## F-covered α-cristobalite SiO2(101) (F coverage = 4.9 nm⁻²), C atom (bonded to 3 H and Si; one of 3 alike) of intact adsorbed SiMe3(NMe2), surface concentration Γ = 0.61 nm⁻²
r2SCAN on r2SCAN+rVV10 geometries results
Bader charge on C in the ground state: -0.71 e
Bader charge of C with the core hole (hole charge included): -1.39 e
Bader electron gain ΔN of the adsorbate in response to core ionization (overestimates the transferred charge): 0.06
spread of the C 1s initial-state shifts across like atoms (highest minus lowest): 0.21 eV